Computed values

* gas-phase dissociative ionization e⁻ + WO2(NMe2) → WO(NMe2)⁺ + O + 2 e⁻: B2GP-PLYP-D3(BJ)//ωB97X-D3(BJ) (remark: not checked against measurements; a ground state's spin is unsure) thermochemical threshold at 0 K 14.70 eV
* Cl-loss channel forming CFCl2⁻ in DEA to gaseous CFCl3: B2GP-PLYP-D3(BJ)//ωB97X-D3(BJ) (remark: not checked against measurements) thermochemical threshold at 0 K 1.12 eV